Calculated properties

one hydrogen atom at an oxygen vacancy site in amorphous InGaZnO4 with a low density of 5.24 g/cm³, mean over sites; HSE06 (relaxed in HSE06) + transition-state theory with r²SCAN prefactors (remark: a learned potential made the glass; not checked against measurements); log10(rate/s⁻¹) at T = 100 °C, metal-bound H hopping to another metal by the lowest-barrier path, charge +1: -4.2; log10(rate/s⁻¹) at T = 250 °C, metal-bound H hopping to another metal by the lowest-barrier path, charge +1: 0.9; log10(rate/s⁻¹) at T = 400 °C, metal-bound H hopping to another metal by the lowest-barrier path, charge +1: 3.6
one H sitting in an O vacancy of amorphous In-Ga oxide having In:Ga = 3:1, mean over sites; HISS + transition-state theory with r²SCAN prefactors (remark: a learned potential made the glass; not checked against measurements; in r2SCAN it would probably ionise first at some sites); log10(rate/s⁻¹) at T = 100 °C, metal-bound H hopping to another metal by the lowest-barrier path, charge +1: -9.3; log10(rate/s⁻¹) at T = 250 °C, metal-bound H hopping to another metal by the lowest-barrier path, charge +1: -2.9; log10(rate/s⁻¹) at T = 400 °C, metal-bound H hopping to another metal by the lowest-barrier path, charge +1: 0.7